{"compound": "trigonal Ni3GeSi5", "space_group": "P-3m1", "system": "(0001) slab", "method": "RPA, on RPBE's structures", "adsorption energy of CO in the RPA [eV]": 0.18}
{"compound": "hexagonal Hf4AsN4Te", "space_group": "P63/mmc", "method": "DFT (r2SCAN)", "states at Fermi level [per eV per atom]": 0.14}
{"compound": "V3C2", "space_group": "R-3c", "system": "dilute Cu solute", "method": "DFT (r2SCAN)", "heat of solution of Cu [eV]": 2.61, "heat of solution of Cu at saturation [eV]": 2.61, "change of volume by one atom of Cu [Å³]": 0.5, "excess of the heat at saturation over that from the element [eV]": 0.00}
{"compound": "tetragonal CrB", "method": "DFT (r2SCAN)", "remark": "the magnetic order is undecided", "magnetic moment [μB per atom]": 0.00}
{"compound": "cubic intermetallic VMn3Co4", "space_group": "Im-3m", "system": "(100) slab", "method": "DFT (r2SCAN)", "surface energy [J/m²]": 2.61}
{"compound": "rhombohedral Ba2Al2Si2O8Te", "space_group": "R-3", "method": "DFT (r2SCAN)", "formation energy [eV per atom]": -3.10}
{"compound": "monoclinic LiBa4NiW2O12", "space_group": "C2/m", "method": "r2SCAN+U", "shear modulus [GPa]": 63, "Young's modulus [GPa]": 160}
{"compound": "HfAuIn", "space_group": "F-43m", "system": "carriers: electrons", "method": "HSE06 with spin-orbit coupling where it matters, over all directions", "electron effective mass [electron masses]": 0.37}
{"compound": "rhombohedral CsPbF3 (cesium lead fluoride)", "space_group": "R-3", "system": "(01-12) slab", "method": "DFT (r2SCAN)", "semilocal ionisation energy [eV]": 5.56, "semilocal electron affinity [eV]": 0.82}
{"compound": "orthorhombic HgSiS3", "space_group": "Pnma", "system": "(011) slab", "method": "DFT (r2SCAN)", "remark": "may be polar", "surface energy [J/m²]": 0.55}
{"compound": "orthorhombic K2MgHg2S4 (potassium magnesium mercury sulfide)", "space_group": "Ibam", "method": "r2SCAN+rVV10", "volume [Å³ per atom]": 25.4}
{"compound": "hexagonal Lu2N (lutetium nitride)", "space_group": "P-6m2", "method": "DFT (r2SCAN)", "bulk modulus [GPa]": 95}